Simulation summary

Ta2Nb2CN3 [C2/m], (010) surface, 6.0 Å film
functional: DFT-PBE
remark: doubtful: it includes the strain energy of another functional's geometry
surface energy: 2.77 J m-2

α-cobalt (0001), 14.1-Å-thick slab
functional: MACE-MPA-0 (machine-learned potential)
surface energy: 2.27 J m-2
measured: Co (β (HCP), P63/mmc): mean surface energy 2.1 J/m²

In5N4As (1 0 0) [Imm2], 7.3-Å-thick slab
functional: AM05
remark: doubtful: it includes the strain energy of another functional's geometry
surface energy: 0.90 J m-2

W3Ni (1 1 1) [Pm-3m], 4.5-Å-thick slab
functional: DFT-PBEsol
surface energy: 3.08 J m-2

WMo2C3 (0 1 0) [Cm], 4.3-Å-thick slab
functional: DFT-PBEsol
surface energy: 3.93 J m-2

NiTeSe (11-20) [P3m1], 9.3-Å-thick slab
functional: DFT-PBE
remark: doubtful: it includes the strain energy of another functional's geometry
surface energy: 0.57 J m-2

CoNiAl2 (1 1 0) [P4/mmm], 6.1-Å-thick slab
functional: DFT (LDA)
remark: doubtful: it includes the strain energy of another functional's geometry
surface energy: 2.15 J m-2

ordered Hf0.5Zr0.5C (10-10) [R-3m], 4.7-Å-thick slab
functional: PET-OMAD-S (machine-learned potential)
surface energy: 3.92 J m-2

MoAl12 (0 0 1) [Im-3], 3.8-Å-thick slab
functional: SevenNet-0 (machine-learned potential)
surface energy: 1.05 J m-2

sinoite (disilicon dinitride oxide), (1 1 0) facet, 9.4-Å-thick slab
functional: SevenNet-0 (machine-learned potential)
surface energy: 1.83 J m-2

CoNiGeSi (1 1 0) [Pmm2], 6.7-Å-thick slab
functional: PET-OMat-S (machine-learned potential)
remark: doubtful
surface energy: 0.97 J m-2

HfO2 (hafnium oxide) [P42/nmc], (1 0 0) facet, 10.8-Å-thick slab
functional: WC
remark: doubtful: it includes the strain energy of another functional's geometry
surface energy: 1.30 J m-2